Task: estimate the ωB97M-V//r2SCAN+rVV10 result for the reaction HCOOH → CH2O2(CH3)* (in which the surface's Si-C bond parts, with what it took from the surface in brackets) on methylated amorphous SiO₂ with 2.8 Si-CH₃/nm² and 1.4 OH/nm² (model of SiOCH) (in-plane cell area 1.45 nm²) (remark: r2SCAN+rVV10 missed its lab check on barriers; one patch of a glass that a learned potential made; the slab may have a lower form).
Answer: activation barrier (from the adsorbed state) 3.23 eV and transition-state energy (relative to the separated reactants) 2.46 eV

Task: estimate the rev-vdW-DF2//r2SCAN+rVV10 result for the reaction SiCl4(g) → SiCl3* + Cl* (dissociative adsorption; SiCl3 goes to the Ge atom and Cl to the Si atom) at the two atoms of one dimer (bare Si and bare Ge) on otherwise H-covered Si(001)-2×1 (2.36 nm² cell) (remark: r2SCAN+rVV10 missed its lab check on barriers).
Answer: activation barrier (from the adsorbed state) 0.37 eV, transition-state energy (relative to the separated reactants) -0.03 eV, reverse barrier 2.13 eV and overall barrier (largest rise from any state to a later one) 0.37 eV

Q: What does rev-vdW-DF2//r2SCAN+rVV10 give for the reaction [C4H9S]* + MoCl5 → Cl* + [C4H9S]MoCl4 at a full inhibitor layer of butanethiol (bound by BuSH → C4H9S* + H*; 5.1 per nm²) on clean C54-TiSi₂(001) (in-plane cell area 1.57 nm²) (remark: not checked against measurements; from a constrained structure, not a true saddle; other bonds change too; the adsorbed precursor is ionized, so this holds only at about one per cell; the slab has a lower form)?
A: The activation barrier (from the adsorbed state) is 1.55 eV.

Q: What does ωB97M-V//r2SCAN+rVV10 with a CCSD(T) cluster correction give for the etch step (*Si)2SiF2 + H2O(g) → (*Si)SiF2(OH) + *SiH (H2O breaking the Si-Si back bond; once the site has reacted with 1 HF) on Si(111) with one H bonded to every outermost Si atom (1.15 nm² slab cell) (remark: r2SCAN+rVV10 missed its lab check on barriers)?
A: The activation barrier (from the adsorbed state) is 1.44 eV, the transition-state energy (relative to the separated reactants) is 1.24 eV, the reverse barrier is 2.06 eV and the overall barrier (largest rise from any state to a later one) is 1.44 eV.

Q: What does r2SCAN+rVV10 give for the reaction O-H* + Ru(chd)(CO)3 → O-Ru(CO)3(chd·H)* (Ru(chd)(CO)3 = tricarbonyl(1,3-cyclohexadiene)ruthenium) on TiN(111) covered by a complete O layer continuing the N sublattice, with H on one third of the O atoms (in-plane cell area 0.93 nm²) (remark: this method missed its lab check on barriers)?
A: The activation barrier (from the adsorbed state) is 2.29 eV and the transition-state energy (relative to the separated reactants) is 1.39 eV.

Task: estimate the r2SCAN+rVV10 result for the reaction SiMe3(NHSiMe3) → hmds* + H* (by N-H scission; SiMe3(NHSiMe3) = hexamethyldisilazane) on bare Mo(110) (1.12 nm² cell) (remark: this method missed its lab check on barriers).
Answer: activation barrier (from the adsorbed state) 0.73 eV and transition-state energy (relative to the separated reactants) -0.35 eV

Task: estimate the HSE06-D3(BJ)//r2SCAN+rVV10 result for the reaction O-H* + (O)2AlMe* → (O)3Al* + CH4 (later ligand exchange; following O-H* + AlMe3 → O-AlMe2* + CH4 and then O-H* + O-AlMe2* → (O)2AlMe* + CH4; the grafted Al is bonded to one Al, two O and one OH of the surface) on hydroxylated α-Al2O3(0001), with 15.3 bridging OH per nm² (1.37 nm² cell) (remark: r2SCAN+rVV10 missed its lab check on barriers).
Answer: activation barrier 2.07 eV

Q: What does rev-vdW-DF2 on r2SCAN+rVV10 geometries give for the reaction Si-O + HCl → Si-Cl + H-O of one molecule with one Si-O bond in phosphosilicate glass (PSG) with P:Si = 1:8 (Si₃₂P₄O₇₄ model) (one site picked for a low-lying product, d(Si–O) = 1.63 Å, ∠Si–O–Si = 137°, attacked Si bound to 4 O, leaving O to 2 Si) (remark: barely checked against measurements; the glass is a bond-switching model; probably about 0.2 eV too low, to judge by coupled cluster on molecules; the starting state may be no true minimum)?
A: The activation barrier (from the molecule's lowest state beside the bond) is 2.57 eV.

Q: What does rev-vdW-DF2//r2SCAN+rVV10 give for the etch step *Ti + *OH + HF(g) + H2O(g) → *Ti-F + H2O(g) + H2O(g) (HF turning OH into H2O, with H2O as the proton's relay) on hydroxylated anatase TiO2(001), with 4.7 terminal OH per nm² (1.28 nm² cell) (remark: not checked against measurements)?
A: The activation barrier (from the adsorbed state) is 0.62 eV and the transition-state energy (relative to the separated reactants) is -0.84 eV.

Q: What does r2SCAN+rVV10 give for the reaction AlMe3 → C3H8Al* + H* (by C-H scission; AlMe3 = trimethylaluminium) on bare tungsten(110) (in-plane cell area 1.13 nm²) (remark: this method missed its lab check on barriers; a lower path may exist)?
A: The activation barrier (from the adsorbed state) is 0.44 eV and the transition-state energy (relative to the separated reactants) is -1.82 eV.

Task: estimate the HSE06-D3(BJ)//r2SCAN+rVV10 result for the ligand transfer F* + SiCl4 → Cl* + SiFCl3, which hands Cl to a top Zn atom (originally bonded to 5 F) on ZnF2(110) (1.65 nm² cell) (remark: r2SCAN+rVV10 missed its lab check on barriers).
Answer: activation barrier (from the adsorbed state) 0.65 eV, transition-state energy (relative to the separated reactants) -0.11 eV, reverse barrier (from the adsorbed products) 0.85 eV and overall barrier (largest rise from any state to a later one, desorption included) 0.65 eV

Task: estimate the ωB97M-V//r2SCAN+rVV10 result for the reaction N-H* + Hf(MeCp)2Me2 → N-Hf(MeCp)Me2* + MeCpH (Hf(MeCp)2Me2 = dimethylbis(methylcyclopentadienyl)hafnium) on amorphous Si₃N₄ film surface with NH₂ and NH site densities of 4.3 and 4.3 nm⁻², respectively (in-plane cell area 2.33 nm²) (remark: r2SCAN+rVV10 missed its lab check on barriers; its edge-sharing tetrahedra may be unusually reactive; one patch of a glass that a learned potential made; the slab has a lower form).
Answer: activation barrier (from the adsorbed state) 1.98 eV and transition-state energy (relative to the separated reactants) 1.01 eV